| compound | case | theory | remark | result |
|---|---|---|---|---|
| amorphous InGaZnO4 | O vacancy (charge +1; the missing O was bonded to 3 In and 1 Ga; nearest metals In at 2.1 Å, In at 2.2 Å, In at 2.3 Å, Ga at 2.3 Å and Ga at 3.3 Å) | DFT-r2SCAN | not checked against measurements; a learned potential made the glass; it may ionize in a larger cell; this form is never the stable one in HSE06 | standard deviation of the complete electron paramagnetic resonance line shape from hyperfine coupling to indium, gallium and hydrogen nuclei 208.8 mT; standard deviation of the full EPR spectrum due to In, Ga and H hyperfine splittings excluding the largest-contributing nucleus 95.2 mT; participation ratio P of the spin distribution (~170-atom cell, whole cell = 1) 0.088 |
| Ga2O3 (amorphous) | O vacancy (charge +1; the missing O was bonded to 3 Ga; nearest metals Ga at 1.7 Å, Ga at 2.5 Å, Ga at 2.6 Å, Ga at 3.6 Å and Ga at 3.6 Å) | DFT-r2SCAN | not checked against measurements; a learned potential made the glass; this form is never the stable one in HSE06 | standard deviation of the complete electron paramagnetic resonance line shape from hyperfine coupling to indium, gallium and hydrogen nuclei 175.1 mT; standard deviation of the full EPR spectrum due to In, Ga and H hyperfine splittings excluding the largest-contributing nucleus 4.9 mT; participation ratio P of the spin distribution (~180-atom cell, whole cell = 1) 0.017 |
| amorphous InGaZnO_x (In/Ga/Zn molar ratio 1/3/6) | O vacancy holding one H (charge 0; as H on metal; the missing O was bonded to 1 Ga and 3 Zn; nearest metals Zn at 1.6 Å, Zn at 1.7 Å, Zn at 1.8 Å, Zn at 3.5 Å and Zn at 3.5 Å) | DFT-r2SCAN | not checked against measurements; a learned potential made the glass; this form is never the stable one in HSE06 | standard deviation of the complete electron paramagnetic resonance line shape from hyperfine coupling to indium, gallium and hydrogen nuclei 5.8 mT; standard deviation of the full EPR spectrum due to In, Ga and H hyperfine splittings excluding the largest-contributing nucleus 2.6 mT; participation ratio P of the spin distribution (~150-atom cell, whole cell = 1) 0.047 |
| a-Ga-Zn-O (cation ratio Ga:Zn = 1:1) | O vacancy (charge +1; the missing O was bonded to 1 Ga and 2 Zn; nearest metals Ga at 1.7 Å, Zn at 2.0 Å, Zn at 2.1 Å, Zn at 2.9 Å and Zn at 3.8 Å) | HSE06 on r²SCAN geometries | not checked against measurements; a learned potential made the glass; this form is never the stable one in HSE06 | standard deviation of the complete electron paramagnetic resonance line shape from hyperfine coupling to indium, gallium and hydrogen nuclei 92.9 mT; standard deviation of the full EPR spectrum due to In, Ga and H hyperfine splittings excluding the largest-contributing nucleus 2.0 mT; participation ratio P of the spin distribution (~160-atom cell, whole cell = 1) 0.030 |
| amorphous Ga-Zn oxide (Ga:Zn = 1:2) | interstitial H (charge 0; as a hydroxyl; nearest metals Ga at 2.4 Å, Zn at 2.5 Å, Ga at 2.6 Å, Zn at 2.7 Å and Zn at 2.8 Å) | DFT-r2SCAN | not checked against measurements; a learned potential made the glass; this form is never the stable one in HSE06 | standard deviation of the complete electron paramagnetic resonance line shape from hyperfine coupling to indium, gallium and hydrogen nuclei 68.7 mT; standard deviation of the full EPR spectrum due to In, Ga and H hyperfine splittings excluding the largest-contributing nucleus 1.4 mT; participation ratio P of the spin distribution (~160-atom cell, whole cell = 1) 0.049 |
| a-Ga-Zn-O (cation ratio Ga:Zn = 5:1) | O vacancy holding two H (charge +1; as H2; the missing O was bonded to 3 Ga; nearest metals Ga at 1.7 Å, Ga at 2.6 Å, Ga at 2.8 Å, Ga at 2.9 Å and Ga at 3.4 Å) | LAK on r²SCAN geometries | not checked against measurements; a learned potential made the glass; this form is never the stable one in HSE06 | standard deviation of the complete electron paramagnetic resonance line shape from hyperfine coupling to indium, gallium and hydrogen nuclei 166.6 mT; standard deviation of the full EPR spectrum due to In, Ga and H hyperfine splittings excluding the largest-contributing nucleus 4.2 mT; participation ratio P of the spin distribution (~170-atom cell, whole cell = 1) 0.019 |
| a-In-Zn-O (cation ratio In:Zn = 1:2) | interstitial H (charge 0; as H on metal; nearest metals Zn at 1.7 Å, Zn at 1.8 Å, Zn at 2.9 Å, In at 3.1 Å and Zn at 3.2 Å) | LAK on r²SCAN geometries | not checked against measurements; a learned potential made the glass; this form is never the stable one in HSE06 | standard deviation of the complete electron paramagnetic resonance line shape from hyperfine coupling to indium, gallium and hydrogen nuclei 13.1 mT; standard deviation of the full EPR spectrum due to In, Ga and H hyperfine splittings excluding the largest-contributing nucleus 9.8 mT; participation ratio P of the spin distribution (~160-atom cell, whole cell = 1) 0.061 |
| amorphous InGaZnO_x (In/Ga/Zn molar ratio 1/3/2) | interstitial H (charge 0; as H on metal; nearest metals Zn at 1.7 Å, Ga at 2.8 Å, Ga at 2.8 Å, Zn at 3.0 Å and Zn at 3.1 Å) | DFT-r2SCAN | not checked against measurements; a learned potential made the glass; the structure isn't a minimum in HSE06; this form is never the stable one in HSE06 | standard deviation of the complete electron paramagnetic resonance line shape from hyperfine coupling to indium, gallium and hydrogen nuclei 18.7 mT; standard deviation of the full EPR spectrum due to In, Ga and H hyperfine splittings excluding the largest-contributing nucleus 2.4 mT; participation ratio P of the spin distribution (~170-atom cell, whole cell = 1) 0.028 |